{"formula": "cubic Ag7 Sn1", "sg": "Fm3̄m, #225", "xc": "DFT-LDA", "remark": "doubtful", "D(E) averaged from about 0.4 eV below to about 0.4 eV above EF [states/eV per atom]": 0.298}
{"formula": "cubic Ga1 Ru2 V1", "sg": "Fm3̄m, #225", "xc": "GGA-PBEsol", "D(E) averaged from about 0.4 eV below to about 0.4 eV above EF [states/eV per atom]": 0.317}
{"formula": "D022 VAl3", "sg": "I4/mmm", "case": "Pt substituting for Al (site 1 of 2), 1 in 27", "xc": "DFT-LDA", "D(E) averaged from about 0.4 eV below to about 0.4 eV above EF [states/eV per atom]": 0.467}
{"formula": "cubic Ge6 Ir7 Sc4", "sg": "Im3̄m, #229", "case": "Ga_Ge, 1 in 12", "xc": "HISS", "D(E) averaged from about 0.4 eV below to about 0.4 eV above EF [states/eV per atom]": 0.302}
{"formula": "TaSn3S8", "sg": "P-3m1", "xc": "SG4", "D(E) averaged from about 0.4 eV below to about 0.4 eV above EF [states/eV per atom]": 0.187}
{"formula": "orthorhombic Ir2 Si3 Ti3", "sg": "Cmcm, #63", "case": "Ag_Ir, 1 in 12", "xc": "r²SCAN", "D(E) averaged from about 0.4 eV below to about 0.4 eV above EF [states/eV per atom]": 0.604}
{"formula": "orthorhombic In3 Se2", "sg": "Fdd2, #43", "case": "neutral Se_In (5-fold site), 30-atom cell", "xc": "HSE", "D(E) averaged from about 0.4 eV below to about 0.4 eV above EF [states/eV per atom]": 0.198}
{"formula": "Ni4In3Bi3", "sg": "Pm", "case": "Mn substituting for Ni (site 3 of 4), 25% Mn", "xc": "HSE", "D(E) averaged from about 0.4 eV below to about 0.4 eV above EF [states/eV per atom]": 0.383, "spin polarization near the Fermi level [%]": -3.27, "total spin moment per cell [Bohr magnetons]": 5.269, "largest local spin magnetic moment μ_spin [Bohr magnetons]": 4.308}
{"formula": "orthorhombic Mg1 Ru6 V5", "sg": "Immm, #71", "xc": "HSE", "D(E) averaged from about 0.4 eV below to about 0.4 eV above EF [states/eV per atom]": 0.793}
{"formula": "delta-Pd₂Al₃", "sg": "P3̄m1, #164", "case": "Sn_Pd, 1 in 18", "xc": "r²SCAN", "D(E) averaged from about 0.4 eV below to about 0.4 eV above EF [states/eV per atom]": 0.201}
{"formula": "Co23B6", "sg": "Fm-3m", "case": "Ge substituting for Co (next to 3 B), 1 in 23", "xc": "r²SCAN", "D(E) averaged from about 0.4 eV below to about 0.4 eV above EF [states/eV per atom]": 0.848, "spin polarization near the Fermi level [%]": -61.73, "total spin moment per cell [Bohr magnetons]": 33.47, "largest local spin magnetic moment μ_spin [Bohr magnetons]": 2.288}
{"formula": "cubic Ge1 In1 Na1", "sg": "F4̄3m, #216", "case": "Mg_Na, 1 in 8", "xc": "r²SCAN-L", "D(E) averaged from about 0.4 eV below to about 0.4 eV above EF [states/eV per atom]": 0.158}
{"formula": "hexagonal Cr1 Ge5 Ni12", "sg": "P6̄2m, #189", "case": "middle pair", "xc": "r²SCAN", "D(E) averaged from about 0.4 eV below to about 0.4 eV above EF [states/eV per atom]": 0.637, "spin polarization near the Fermi level [%]": 5.45, "total spin moment per cell [Bohr magnetons]": 8.792, "largest local spin magnetic moment μ_spin [Bohr magnetons]": 2.927, "pair interaction energy E_int (negative values indicate attraction) [eV]": -0.139}
{"formula": "Ag2CuAl2", "sg": "Imm2", "xc": "BEEF-vdW", "D(E) averaged from about 0.4 eV below to about 0.4 eV above EF [states/eV per atom]": 0.305}
{"formula": "orthorhombic Ag1 Se2 Yb1", "sg": "P2₁2₁2₁, #19", "case": "Pb_Ag, 1 in 8", "xc": "r²SCAN", "remark": "doubtful: two programs disagree under PBEsol", "D(E) averaged from about 0.4 eV below to about 0.4 eV above EF [states/eV per atom]": 2.968}
{"formula": "Ni6In2BiSb", "sg": "P-6m2", "case": "neutral In vacancy, 30-atom cell", "xc": "r²SCAN+SOC", "D(E) averaged from about 0.4 eV below to about 0.4 eV above EF [states/eV per atom]": 0.699}
{"formula": "tetragonal Al4 Ca2 Cu1 Ga3", "sg": "P4̄m2, #115", "case": "neutral Ga_Al (site 1 of 3), 30-atom cell", "xc": "r²SCAN", "D(E) averaged from about 0.4 eV below to about 0.4 eV above EF [states/eV per atom]": 0.245}
{"formula": "tetragonal Ni1 P1 Zr4", "sg": "P4/mcc, #124", "xc": "r²SCAN-L", "D(E) averaged from about 0.4 eV below to about 0.4 eV above EF [states/eV per atom]": 0.922}
{"formula": "Sr2Pt4AlSi3", "sg": "P-4m2", "xc": "rev-vdW-DF2", "D(E) averaged from about 0.4 eV below to about 0.4 eV above EF [states/eV per atom]": 0.534}
{"formula": "tetragonal Au2 Bi1 In2 Sb1", "sg": "P4̄m2, #115", "xc": "DFT-LDA", "D(E) averaged from about 0.4 eV below to about 0.4 eV above EF [states/eV per atom]": 0.405}
{"formula": "luzonite Cu₃AsS₄", "case": "Mn_As, 1 in 5", "xc": "DFT-LDA", "D(E) averaged from about 0.4 eV below to about 0.4 eV above EF [states/eV per atom]": 0.361, "spin polarization near the Fermi level [%]": 16.88, "total spin moment per cell [Bohr magnetons]": 2.182, "largest local spin magnetic moment μ_spin [Bohr magnetons]": 3.383}
{"formula": "tetragonal Fe8 Ga1", "sg": "I4/mmm, #139", "case": "neutral Ga_Fe (14-fold site), 27-atom cell", "xc": "r²SCAN+rVV10", "D(E) averaged from about 0.4 eV below to about 0.4 eV above EF [states/eV per atom]": 0.595, "spin polarization near the Fermi level [%]": -42.93, "total spin moment per cell [Bohr magnetons]": 59.85, "largest local spin magnetic moment μ_spin [Bohr magnetons]": 2.805}
{"formula": "CuAu-type NbIr", "case": "Sb_Ir, 1 in 16", "xc": "r²SCAN", "D(E) averaged from about 0.4 eV below to about 0.4 eV above EF [states/eV per atom]": 0.698}
{"formula": "orthorhombic Au1 Ga1", "sg": "Pnma, #62", "case": "Si_Ga, 6.25% Si", "xc": "GGA-PBEsol", "remark": "doubtful: it relaxed to a cell whose proportions differ from the given one's by over 8%", "D(E) averaged from about 0.4 eV below to about 0.4 eV above EF [states/eV per atom]": 0.272}
{"formula": "Co7Ga", "sg": "Fm-3m", "xc": "r²SCAN+rVV10", "D(E) averaged from about 0.4 eV below to about 0.4 eV above EF [states/eV per atom]": 0.778, "spin polarization near the Fermi level [%]": -64.80, "largest local spin magnetic moment μ_spin [Bohr magnetons]": 1.915}
{"formula": "trigonal Al1 Ba1 Ga1", "sg": "P3m1, #156", "xc": "N12", "D(E) averaged from about 0.4 eV below to about 0.4 eV above EF [states/eV per atom]": 0.722}
{"formula": "hexagonal C2 Cr4 Ge1 P1", "sg": "P6̄m2, #187", "case": "As_P, 1 in 4", "xc": "GGA-PBEsol", "remark": "doubtful", "D(E) averaged from about 0.4 eV below to about 0.4 eV above EF [states/eV per atom]": 0.921, "spin polarization near the Fermi level [%]": 9.50, "total spin moment per cell [Bohr magnetons]": 5.532, "largest local spin magnetic moment μ_spin [Bohr magnetons]": 0.575}
{"formula": "orthorhombic Ge1 In1 La2", "sg": "Amm2, #38", "xc": "vdW-DF-C09", "D(E) averaged from about 0.4 eV below to about 0.4 eV above EF [states/eV per atom]": 0.896}
{"formula": "hexagonal Al1 B1 Ni3 Y1", "sg": "P6/mmm, #191", "case": "neutral Cᵢ, 36-atom cell", "xc": "r²SCAN+rVV10", "D(E) averaged from about 0.4 eV below to about 0.4 eV above EF [states/eV per atom]": 0.522}
{"formula": "tetragonal Al5 Co4 Ti1", "sg": "P4/mmm, #123", "xc": "r²SCAN", "D(E) averaged from about 0.4 eV below to about 0.4 eV above EF [states/eV per atom]": 0.471}
{"formula": "tetragonal Ba1 Mn4 P4 Y1", "sg": "P4/mmm, #123", "case": "neutral V_P (4-fold site), 40-atom cell", "xc": "HSEsol", "D(E) averaged from about 0.4 eV below to about 0.4 eV above EF [states/eV per atom]": 0.377, "spin polarization near the Fermi level [%]": -24.63, "total spin moment per cell [Bohr magnetons]": 57.2, "largest local spin magnetic moment μ_spin [Bohr magnetons]": 3.789}
{"formula": "Mo3Ru", "sg": "Pm-3n", "case": "Ag substituting for Ru, 1 in 8", "xc": "r²SCAN+SOC", "D(E) averaged from about 0.4 eV below to about 0.4 eV above EF [states/eV per atom]": 1.012}